DFT results

Compound	Symmetry	System	Method	Remark	Result
HfZrO4	Pc	Ti–C defect pair (Ti_Hf–C_O), polar orthorhombic phase, Hf and Zr in alternate (001) planes, charge +1, spin 1/2, on the O site with 2 Hf and 1 Zr at a mean 2.11 Å, about C1 symmetry, nucleus: O with 2 Zr at 2.00 to 2.08 Å and 1 Ti at 2.33 Å, 2.64 Å from the atom with the most spin	DD-PBE0 on HSE06 geometries	this charge is never the stable one; the sign means little, as η is near 1	oxygen-17 quadrupole coupling constant (QCC) -1.49 MHz
β-Ga2O3	C2/m	Fe–Be defect pair (Fe_Ga–Be_Ga), charge -1, spin 5/2, on the Ga site with 4 O at a mean 1.84 Å and the Ga site with 6 O at a mean 2.00 Å, about C1 symmetry, nucleus: O with 1 Be at 1.69 Å, 1 Fe at 1.91 Å and 1 Ga at 1.93 Å, 1.91 Å from the atom with the most spin	r²SCAN on HSE06 geometries	-	oxygen-17 quadrupole coupling constant (QCC) 3.07 MHz; spin density integrated over the atom's Voronoi cell 0.225 electrons
α-Al2O3	R-3c	C on O's site next to C on O's site, charge -1, spin 1/2, about C1 symmetry, nucleus: O with 4 Al at 1.87 to 1.93 Å, 2.81 Å from the atom with the most spin	r²SCAN on HSE06 geometries	-	oxygen-17 quadrupole coupling constant (QCC) 2.12 MHz; spin density integrated over the atom's Voronoi cell 0.017 electrons
C-type Y2O3	-	substitutional Cu impurity at the Y site, charge -1, spin 1/2, on the Y site with 6 O at a mean 2.28 Å, about C1 symmetry, nucleus: O with 1 Cu at 2.05 Å and 3 Y at 2.24 to 2.33 Å, 2.05 Å from the atom with the most spin	r²SCAN on HSE06 geometries	-	oxygen-17 quadrupole coupling constant (QCC) -3.53 MHz; spin density integrated over the atom's Voronoi cell 0.055 electrons
zircon-type HfSiO4	-	H–P defect pair (H_i–P_Si), charge -1, spin 1/2, about C1 symmetry, nucleus: O with 1 P at 1.73 Å and 2 Hf at 2.09 to 2.12 Å, 1.73 Å from the atom with the most spin	r²SCAN on HSE06 geometries	this charge is never the stable one; the sign means little, as η is near 1	oxygen-17 quadrupole coupling constant (QCC) -3.62 MHz
alpha-quartz SiO2	P3221	Al on Si's site next to Ga on Si's site, charge -1, spin 1/2, about C1 symmetry, nucleus: O with 1 Al at 1.82 Å and 1 Ga at 1.90 Å, with the most spin	r²SCAN on HSE06 geometries	-	oxygen-17 quadrupole coupling constant (QCC) -14.1 MHz; spin density integrated over the atom's Voronoi cell 0.861 electrons
monoclinic HfO2	-	Sr–Nb defect pair (Sr_Hf–Nb_Hf), charge -2, spin 1/2, about C1 symmetry, nucleus: O with 1 Hf at 1.98 Å, 1 Nb at 1.99 Å and 1 Sr at 2.43 Å, 1.99 Å from the atom with the most spin	DD-PBE0 on HSE06 geometries	the sign means little, as η is near 1	oxygen-17 quadrupole coupling constant (QCC) 2.04 MHz
MgO	-	substitutional Na impurity at the Mg site, charge 0, spin 1/2, about Cs symmetry, nucleus: O with 5 Mg at 2.13 to 2.17 Å and 1 Na at 2.23 Å, with the most spin	r²SCAN on HSE06 geometries	HSE06, which gave the structure, may spread the hole too far; its structure isn't quite that of the measured centre	oxygen-17 quadrupole coupling constant (QCC) -5.17 MHz; spin density integrated over the atom's Voronoi cell 0.312 electrons
InGaZnO4	P2/m	Li–Li defect pair (Li_Zn–Li_Zn), Ga and Zn ordered in rows, charge -1, spin 1/2, about Cs symmetry, nucleus: O with 1 Ga at 1.89 Å and 2 Li at 2.01 Å, with the most spin	r²SCAN on HSE06 geometries	-	oxygen-17 quadrupole coupling constant (QCC) -13.7 MHz; spin density integrated over the atom's Voronoi cell 0.809 electrons
monoclinic ZrO2	-	substitutional Au impurity at the Zr site, charge +2, spin 1/2, about C1 symmetry, nucleus: O with 1 Au at 2.07 Å and 3 Zr at 2.25 to 2.61 Å, 2.56 Å from the atom with the most spin	r²SCAN on HSE06 geometries	-	oxygen-17 quadrupole coupling constant (QCC) -7.88 MHz; spin density integrated over the atom's Voronoi cell 0.068 electrons
antiferrodistortive SrTiO3	-	substitutional Mo impurity at the Ti site, charge +1, spin 1/2, about C1 symmetry, nucleus: O with 1 Mo at 1.86 Å, 1 Ti at 2.14 Å and 2 Sr at 2.69 to 2.73 Å, 1.86 Å from the atom with the most spin	r²SCAN on HSE06 geometries	some of the distortion may be the host's own	oxygen-17 quadrupole coupling constant (QCC) 0.56 MHz; spin density integrated over the atom's Voronoi cell -0.016 electrons